Calculated properties

Compound & Symmetry & Method & Remark & Total-energy difference E − E_P42/nmc [meV atom⁻¹] \\
\hline
ZrS$_{2}$ (zirconium disulfide) & Fm-3m, #225 & DFT (LDA) & doubtful: it includes the strain energy of another functional's geometry & 52.86 \\